{"compound": "WV2SiC4", "space_group": "P3m1", "method": "DFT (PBEsol)", "elastic stiffness constant C33 [GPa]": 363.7, "elastic stiffness constant C44 [GPa]": 65.22, "ν_VRH": 0.350, "isotropic aggregate VP [km/s]": 7.008, "transverse elastic wave velocity in the polycrystal [km/s]": 3.365, "Debye temperature from elastic constants [K]": 502.4}
{"compound": "HfPtS3Se", "space_group": "Cm", "method": "r²SCAN+D3(BJ)", "calculated direct band gap [eV]": 1.420}
{"compound": "Pd2InGa", "space_group": "P4/mmm", "method": "DFT (PBEsol)", "G_Hill [GPa]": 36.89, "Young's modulus (Voigt–Reuss–Hill average) [GPa]": 101.9, "elastic stiffness constant C11 [GPa]": 176.9, "elastic stiffness constant C12 [GPa]": 130.8, "elastic stiffness constant C13 [GPa]": 124.0, "elastic stiffness constant C33 [GPa]": 180.0}
{"compound": "KLi2P", "space_group": "R3m", "method": "BLYP", "incompressibility [GPa]": 22}
{"compound": "TiGeO4", "space_group": "C222_1", "method": "HSE06+BSE", "binding energy Eb of the lowest-energy direct exciton [eV]": 2.196, "lowest dipole-allowed exciton energy [eV]": 4.175, "refractive index at 589 nm including excitonic effects": 1.773}
{"compound": "SrSeO4", "space_group": "I4_1/a", "system": "(001)-plane biaxial strain: -1.5%", "method": "HSE06 hybrid DFT", "calculated energy gap [eV]": 5.92}
{"compound": "HfNb3Si2C6", "space_group": "P3m1", "method": "DFT (PBEsol)", "lowest zone-centre optic mode frequency (negative when imaginary) [1/cm]": 40.00}
{"compound": "Cs2Na2Mg4SbAs3", "space_group": "I4mm", "method": "DFT (PBEsol)", "remark": "without LO-TO splitting", "highest optical phonon frequency at Γ [1/cm]": 328}
{"compound": "Ba2Cd6BiSb", "space_group": "Amm2", "system": "same cell size and shape as Ba2In6BiSb", "method": "DFT (PBEsol)", "remark": "without LO-TO splitting", "highest optical phonon frequency at Γ [1/cm]": 126}
{"compound": "Al2AsSb", "space_group": "I-42d", "method": "rSCAN", "calculated energy gap [eV]": 1.54}
{"compound": "Pb2ZrTiO6", "space_group": "Pm", "method": "r2SCAN meta-GGA", "volume per atom [Å^3/atom]": 16.2}
{"compound": "Bi2O2Te", "space_group": "I4/mmm", "system": "-0.8% biaxial strain in the (001) plane", "method": "TM", "volume per atom [Å^3/atom]": 19.8}
{"compound": "In4C2SSe", "space_group": "I-4", "method": "PET-OMAD-S (machine-learned potential)", "G_Hill [GPa]": 35.70, "Young's modulus (Voigt–Reuss–Hill average) [GPa]": 92.88, "elastic stiffness constant C11 [GPa]": 110.7, "elastic stiffness constant C12 [GPa]": 61.31, "elastic stiffness constant C13 [GPa]": 62.51, "elastic stiffness constant C33 [GPa]": 105.9}
{"compound": "LiCu2BiS4", "space_group": "I-42m", "system": "+0.75% biaxial strain in the (001) plane", "method": "DFT (PBEsol)", "volume per atom [Å^3/atom]": 20.5}
{"compound": "Nb2TaRh", "space_group": "P4/mmm", "method": "LAK", "DOS within ~0.2 eV of EF [states/eV per atom]": 0.903, "mean magnitude of the group velocity on the Fermi surface [10⁵ m/s]": 3.731}
{"compound": "Mg2ZrO4", "space_group": "C2/m", "method": "OFR2", "hole effective mass mh* harmonically averaged over directions [m_0]": 0.940}
{"compound": "Y3C2", "space_group": "P-3m1", "method": "MS-B86bl", "DOS within ~0.2 eV of EF [states/eV per atom]": 0.365}
{"compound": "TaW2Nb", "space_group": "Pm", "method": "r2SCAN meta-GGA", "ρ(300 K) [μΩ·cm]": 7.9}
{"compound": "BaCaGeBi", "space_group": "Pmmm", "system": "same cell size and shape as BaCaSnBi", "method": "HSE06 hybrid DFT", "DOS within ~0.2 eV of EF [states/eV per atom]": 0.410, "mean magnitude of the group velocity on the Fermi surface [10⁵ m/s]": 8.770}
{"compound": "W2V2SSe7", "space_group": "P3m1", "method": "PBEsol+SOC", "net spin moment [μ_B/atom]": 0.14}
{"compound": "Al5As4Sb", "space_group": "I-4m2", "method": "r²SCAN+D3(BJ)-ATM", "remark": "doubtful", "hole effective mass mh* harmonically averaged over directions [m_0]": 0.282}
{"compound": "BeAg2SnS4", "space_group": "I-42m", "method": "HSE06 hybrid DFT", "calculated energy gap [eV]": 1.51}
{"compound": "CsMgAuSeS", "space_group": "C2/m", "method": "MACE-MPA-0 (machine-learned potential)", "incompressibility [GPa]": 15}
{"compound": "TiRhAs", "space_group": "F-43m", "method": "PET-OMat-S (machine-learned potential)", "isotropic aggregate VP [km/s]": 5.212, "transverse elastic wave velocity in the polycrystal [km/s]": 2.540, "Debye temperature from elastic constants [K]": 329.9}
{"compound": "NbPd6Sn", "space_group": "P4/mmm", "method": "DFT (PBEsol)", "volume per atom [Å^3/atom]": 15.3}
{"compound": "Sc2AlN3", "space_group": "P-3m1", "system": "+0.8% biaxial strain in the (0001) plane", "method": "r2SCAN meta-GGA", "lowest zone-centre optic mode frequency (negative when imaginary) [1/cm]": 183.3, "average κL at 300 K [W/(m·K)]": 18.19, "κ_lat ⊥ c at 300 K [W/(m·K)]": 17.83, "lattice thermal conductivity parallel to c (300 K) [W/(m·K)]": 18.90, "κl,avg (300 K, no isotope scattering) [W/(m·K)]": 18.19}
{"compound": "Co3ZnC", "space_group": "Pm-3m", "method": "r2SCAN meta-GGA", "remark": "doubtful", "volume per atom [Å^3/atom]": 10.7}
{"compound": "InBSb2", "space_group": "R3m", "method": "SevenNet-l3i5 (machine-learned potential)", "lowest zone-centre optic mode frequency (negative when imaginary) [1/cm]": 16.56}
{"compound": "Ti3Te", "space_group": "P6_3/mmc", "method": "OFR2", "volume per atom [Å^3/atom]": 17.3}
{"compound": "BaCa2O3", "space_group": "Immm", "method": "DFT (PBEsol)", "effective mass of electrons [m_0]": 0.59}
{"compound": "ZrPd3B", "space_group": "Pm-3m", "method": "DFT (PBEsol)", "formation enthalpy [eV per atom]": -0.35}
{"compound": "Sn2S3Se", "space_group": "P-1", "method": "rVV10", "lowest zone-centre optic mode frequency (negative when imaginary) [1/cm]": 59.60}